Formula & Space group & Method & E$_{form}$ [eV per atom] \\
\hline
K$_2$Y$_4$Sn$_2$S$_{11}$ & P4/ncc & r²SCAN+rVV10 & -1.71 \\
Co$_4$Pt$_5$ & I4/mmm & DFT-r2SCAN & -0.10 \\
thallium magnesium uranium selenide (Tl2Mg2USe6) & C2/m & r²SCAN+rVV10 & -1.05 \\
Ba2CoN2 & C2/m & DFT-r2SCAN & -0.55 \\
CuTi$_4$N$_3$ & P6$_3$/mmc & DFT-r2SCAN & -1.47 \\
VFe$_2$Pt$_3$ & P4/mmm & DFT-r2SCAN & -0.44 \\
KBrCl$_6$ & C2/m & r²SCAN+rVV10 & -0.69 \\
Ba$_2$Au$_3$Zn$_4$Al & P-4m2 & DFT-r2SCAN & -0.47 \\
Ca2Rh4GaAs3 & P-4m2 & DFT-r2SCAN & -0.86 \\
Sr$_6$Ca$_2$Co$_3$Fe$_5$O$_{24}$ & P2 & r²SCAN+U & -2.10 \\
Y$_3$Ni$_8$Al & R3m & DFT-r2SCAN & -0.38 \\
Sr$_3$BiO$_6$ & P2$_1$/c & DFT-r2SCAN & -2.19 \\